Calculated properties

With transition-state theory on r²SCAN+rVV10, we obtain for MoCl5 adsorbed on a full inhibitor layer of octylphosphonic acid (bound by OctPO3H2 → PC8H18O3* + ½ H2; 5.4 per nm²), less one molecule per cell, on clean W(110) surface (1.48 nm² cell, gas at 10 Pa) (remark: not checked against measurements; the adsorbed precursor is ionized, so this holds only at about one per cell; the reference layer relaxed to a lower form; with estimated vibrations) a log10 θ_eq of the intact molecule at 400 °C, neglecting reactions of -1.8.

Calculations on MoO2Cl2 adsorbed on a full inhibitor layer of butylamine (bound by BuNH2 → C4H10N* + ½ H2; 5.6 per nm²), less one molecule per cell, on clean (100) surface of TiN (1.78 nm² cell, gas at 10 Pa) with transition-state theory on r²SCAN+rVV10 (remark: not checked against measurements; with estimated vibrations) yield a log10 θ_eq of the intact molecule at 400 °C, neglecting reactions of 0.0.

With transition-state theory on r²SCAN+rVV10, we obtain for H2 adsorbed on amorphous HfO2 with 6.7 OH per nm², carrying the product of Mo(cht)(CO)3 → Mo(cht)(CO)2* + CO (1.19 nm² cell, gas at 10 Pa) (remark: not checked against measurements; one patch of a glass that a learned potential made; the precursor's own reaction is doubtful; the reference surface relaxed to a lower form) a log10 θ_eq of the intact molecule at 250 °C, neglecting reactions of -8.0.

Calculations on (2,4-dimethylpentadienyl)(ethylcyclopentadienyl)ruthenium adsorbed on a full inhibitor layer of ethanol (bound by EtOH → C2H5O* + ½ H2; 5.7 per nm²) on bare Ru(0001) (1.57 nm² cell, gas at 10 Pa) with transition-state theory on optB88-vdW//r²SCAN+rVV10 (remark: not checked against measurements; with estimated vibrations) yield a log10 θ_eq of the intact molecule at 250 °C, neglecting reactions of -8.4.

Calculations on bis(hexafluoroacetylacetonato)copper adsorbed on a full inhibitor layer of (dimethylamino)trimethylsilane (bound by SiMe3(NMe2) + H* → SiC3H9* + C2H7N; 0.7 per nm²) on methylated amorphous SiO2 with 2.8 Si-CH3/nm² and 1.4 OH/nm² (model of SiOCH) (1.45 nm² cell, gas at 10 Pa) with transition-state theory on optB88-vdW//r²SCAN+rVV10 (remark: not checked against measurements; crowded by its periodic images; one patch of a glass that a learned potential made; the slab may have a lower form; with estimated vibrations) yield a log10 θ_eq of the intact molecule at 250 °C, neglecting reactions of -2.5.

Calculations on triethylaluminium adsorbed on a full inhibitor layer of aniline (bound by aniline → C6H6N* + ½ H2; 5.4 per nm²) on clean Cu(111) surface (1.48 nm² cell, gas at 10 Pa) with transition-state theory on r²SCAN+rVV10 (remark: not checked against measurements; with estimated vibrations) yield a log10 θ_eq of the intact molecule at 250 °C, neglecting reactions of -9.0.